Task: estimate the DFT-r2SCAN result for Sr2Au3Zn2 [Cmcm].
Answer: net moment 0.0 μB per atom

Q: What does Boltzmann equation in r2SCAN, with Sc's mass set to 88.9 give for ScGaO3 [P63cm] (temperature: 300, mass of: Sc, mass: 88.9)?
A: The share of the lattice thermal conductivity that is tunnelling between modes at 300 K by the Boltzmann equation in r2SCAN, with one element's mass changed is 6.30 %, the share of the heat-carrying phonons' scattering that is by four-phonon collisions at 300 K by the Boltzmann equation in r2SCAN, with one element's mass changed is 3.6 %, the free path beyond which half of the heat is carried at 300 K by the Boltzmann equation in r2SCAN, with one element's mass changed is 70.1 nm, the lattice thermal conductivity along a at 300 K by the Boltzmann equation in r2SCAN, with one element's mass changed is 11.20 W/(m K), the lattice thermal conductivity along b at 300 K by the Boltzmann equation in r2SCAN, with one element's mass changed is 11.20 W/(m K) and the lattice thermal conductivity along c at 300 K by the Boltzmann equation in r2SCAN, with one element's mass changed is 12.50 W/(m K).

Q: What does the Boltzmann equation for a metal (r2SCAN, scaled by Ziman's formula, with PBEsol's spin-orbit correction) give for Hf2Pd3Zn [P4mm]?
A: The phonon-limited resistivity at 77 K by Ziman's formula in r2SCAN, with any correction for spin-orbit coupling is 4.79 μΩ cm.

Q: What does r2SCAN+U give for Sr3CuMnO6 [C2/c]?
A: The volume is 13 Å³ per atom.